DFT results

With r²SCAN+U, we obtain for Mn₂NbO₈Zr (space group Cmmm) a stiffness matrix element C11 of 475 GPa, a stiffness matrix element C12 of 21.7 GPa, a stiffness matrix element C13 of 111 GPa, a stiffness matrix element C22 of 330 GPa, a stiffness matrix element C23 of 144 GPa and a stiffness matrix element C33 of 459 GPa.

With r²SCAN, we obtain for MnIr2 (space group Pnma) a stiffness matrix element C11 of 463 GPa, a stiffness matrix element C12 of 130 GPa, a stiffness matrix element C13 of 154 GPa, a stiffness matrix element C22 of 469 GPa, a stiffness matrix element C23 of 146 GPa and a stiffness matrix element C33 of 456 GPa.